DFT results

fluorine at the Σ5 (310)[001] symmetric tilt grain boundary in bcc molybdenum, 1 solute atom per 0.78 nm² | r²SCAN (remark: not checked against measurements) | free-surface segregation energy, ΔE_seg^FS, relative to substitutional solute in bulk Mo, with the solute where cleavage leaves it (negative = segregation favored): -5.71 eV